B3LYP-D4/C-PCM with no outer waters predicts that aqueous-phase [Cr(NH3)6]3+ (octahedral, spin multiplicity 4) has a N–H bond length for the most positively charged H of 1.025 Å, a zero-point energy (ZPE) of 618.0 kJ/mol, a harmonic Cr–ligand symmetric stretching frequency of 445 cm-1 and a CN of Cr of 6.
B3LYP-D4/C-PCM with no outer waters predicts that aqueous C7H6N2 (singlet, protonated at ring N; ligand, in any protonation state: benzimidazole) has a N–H bond length for the most positively charged H of 1.017 Å and a zero-point energy (ZPE) of 311.4 kJ/mol.
B3LYP-D4/C-PCM with no outer waters predicts that aqueous C3H5NO3²⁻ (singlet; ligand, in any protonation state: L-serinate) has a N–H bond length for the most positively charged H of 1.023 Å and a zero-point energy (ZPE) of 226.0 kJ/mol.
B3LYP-D4/C-PCM with no outer waters gives [Mn(NH3)6]²⁺(aq) (total spin 5/2 in an octahedral environment) a N–H bond length for the most positively charged H of 1.023 Å, a zero-point energy (ZPE) of 585.3 kJ/mol, a harmonic Mn–ligand symmetric stretching frequency of 313 cm-1 and a CN of Mn of 6.
B3LYP-D4/C-PCM with no outer waters predicts that aqueous-phase C5H7NO4²⁻ (singlet; ligand, in any protonation state: L-glutamate) has a N–H bond length for the most positively charged H of 1.022 Å and a zero-point energy (ZPE) of 330.0 kJ/mol.
B3LYP-D4/C-PCM with no outer waters gives aqueous C10H9N2⁺ (singlet, protonated at ring N; ligand, in any protonation state: 2,2′-bipyridine) a N–H bond length for the most positively charged H of 1.029 Å and a zero-point energy (ZPE) of 450.9 kJ/mol.
B3LYP-D4/C-PCM with no outer waters gives C4H6NO4⁻ dissolved in water (singlet, protonated at amine N; ligand, in any protonation state: iminodiacetate) a N–H bond length for the most positively charged H of 1.031 Å and a zero-point energy (ZPE) of 293.5 kJ/mol.
B3LYP-D4/C-PCM with no outer waters predicts that C2H3N3 dissolved in water (singlet, protonated at ring N; ligand, in any protonation state: 1,2,4-triazole) has a N–H bond length for the most positively charged H of 1.020 Å and a zero-point energy (ZPE) of 157.5 kJ/mol.
B3LYP-D4/C-PCM with no outer waters gives C5H8NO4⁻ dissolved in water (singlet, protonated at amine N; ligand, in any protonation state: L-glutamate) a N–H bond length for the most positively charged H of 1.025 Å and a zero-point energy (ZPE) of 366.1 kJ/mol.
B3LYP-D4/C-PCM with no outer waters predicts that C6H5N3 dissolved in water (singlet, protonated at ring N; ligand, in any protonation state: benzotriazole) has a N–H bond length for the most positively charged H of 1.019 Å and a zero-point energy (ZPE) of 279.1 kJ/mol.
B3LYP-D4/C-PCM with no outer waters gives aqueous C3H11N2⁺ (singlet, protonated at amine N; ligand, in any protonation state: 1,3-diaminopropane) a N–H bond length for the most positively charged H of 1.027 Å and a zero-point energy (ZPE) of 402.5 kJ/mol.
B3LYP-D4/C-PCM with no outer waters gives aqueous [Cu(C2H4NO2)2]⁻ (distorted T-shaped, singlet, ligand bound by 2 amine N and 1 carboxyl O; ligand, in any protonation state: glycinate) a N–H bond length for the most positively charged H of 1.023 Å, a zero-point energy (ZPE) of 365.4 kJ/mol and a CN of Cu of 3.
B3LYP-D4/C-PCM with no outer waters gives C3H7NO2 dissolved in water (singlet, protonated at amine N; ligand, in any protonation state: L-alaninate) a N–H bond length for the most positively charged H of 1.028 Å and a zero-point energy (ZPE) of 286.6 kJ/mol.